Simulation summary

According to DFT-r2SCAN, Ga-site In paired with Ga-site Si in α-gallium(III) nitride (charge +1, C1 symmetry, local vibrational mode: the 5th highest of 7, in a phonon gap) has a fraction of the mode's kinetic energy localized on the defect's Si atom of 0.42, a fractional contribution to the kinetic energy of the mode from one nitrogen atom located 1.76 Å from the defect silicon of 0.13, a fractional contribution to the kinetic energy of the mode from one nitrogen atom located 1.78 Å from the defect silicon of 0.06, a fractional contribution to the kinetic energy of the mode from one nitrogen atom located 1.77 Å from the defect silicon of 0.06, a fractional contribution to the kinetic energy of the mode from one nitrogen atom located 1.79 Å from the defect silicon of 0.05 and a squared amplitude of the normalized mass-weighted eigenvector on an In atom close to the defect of 0.02.